SCAN+rVV10 gives Ir substituting for As in cubic Cu3AsS4 [P-43m, No. 215] (1 in 4) an electronic DOS in a window of about ±0.4 eV centered on the Fermi energy of 0.364 states/eV per atom.

HSE06 hybrid DFT predicts that a neutral Zn vacancy (next to 6 Al and 3 Mg) in MgZnAl [P31m] (27-atom cell) has an electronic DOS in a window of about ±0.4 eV centered on the Fermi energy of 0.291 states/eV per atom.

DFT (PBEsol) gives a neutral O vacancy in monoclinic Ti5O [C2/c, No. 15] (36-atom cell) an electronic DOS in a window of about ±0.4 eV centered on the Fermi energy of 0.936 states/eV per atom.

r2SCAN+SOC gives a neutral vanadium vacancy in tetragonal VWCr2 [P4/mmm, No. 123] (32-atom cell) an electronic DOS in a window of about ±0.4 eV centered on the Fermi energy of 0.774 states/eV per atom.

HSE12s gives Ge substituting for Si in orthorhombic Pd4Si [Fdd2, No. 43] (25% Ge) an electronic DOS in a window of about ±0.4 eV centered on the Fermi energy of 0.299 states/eV per atom.

DFT (PBEsol) predicts that Sb substituting for Ru in Ruddlesden–Popper bilayer strontium ruthenate [Ccce, No. 68] (1 in 8) has an electronic DOS in a window of about ±0.4 eV centered on the Fermi energy of 0.402 states/eV per atom, an electron spin polarization in an energy window around E_F of -24.65 %, a total spin moment m_s of the cell of 11.66 Bohr magnetons and a highest spin magnetic moment among all atomic sites of 1.027 Bohr magnetons.

r2SCAN meta-GGA gives Zn substituting for Au (next to 3 Mg and 6 Sc) in hexagonal MgScAu [P-62m, No. 189] (1 in 9) an electronic DOS in a window of about ±0.4 eV centered on the Fermi energy of 0.756 states/eV per atom.

MS0 gives Sb substituting for Si (9-fold site) in orthorhombic La5Si3O [Fmmm, No. 69] (1 in 12) an electronic DOS in a window of about ±0.4 eV centered on the Fermi energy of 0.766 states/eV per atom.

MS1 gives Cs substituting for Ba in tetragonal Ba2IrO4 [I4/mmm, No. 139] (10% Cs) an electronic DOS in a window of about ±0.4 eV centered on the Fermi energy of 0.492 states/eV per atom.

mBEEF predicts that As substituting for Sn in cubic Nb6IrSn [Pm-3, No. 200] (1 in 4) has an electronic DOS in a window of about ±0.4 eV centered on the Fermi energy of 1.005 states/eV per atom.

r2SCAN+D3(BJ) gives a neutral Pt antisite on the Cu site in orthorhombic Pt2CuAl6 [Immm, No. 71] (36-atom cell) an electronic DOS in a window of about ±0.4 eV centered on the Fermi energy of 0.372 states/eV per atom.

rev-vdW-DF2 gives trigonal RuRh2Ga3 [P-3m1, No. 164] an electronic DOS in a window of about ±0.4 eV centered on the Fermi energy of 0.254 states/eV per atom.

HISS gives Nb substituting for Sc in trigonal discandium carbide (Sc2C) [P-3m1, No. 164] (1 in 18) an electronic DOS in a window of about ±0.4 eV centered on the Fermi energy of 0.545 states/eV per atom.

vdW-DF gives ZrO [C2/m] (remark: doubtful: the average over energy may be far from the value at the Fermi level itself, and can even change the other way) an electronic DOS in a window of about ±0.4 eV centered on the Fermi energy of 0.342 states/eV per atom.

AM05 predicts that a neutral Ge vacancy (next to 2 Ge, 2 Ir and 4 Ni) in orthorhombic IrNiGe2 [Pmc2_1, No. 26] (32-atom cell) has an electronic DOS in a window of about ±0.4 eV centered on the Fermi energy of 0.433 states/eV per atom.

DFT-LDA gives orthorhombic Si2CGe [Pmm2, No. 25] an electronic DOS in a window of about ±0.4 eV centered on the Fermi energy of 0.117 states/eV per atom.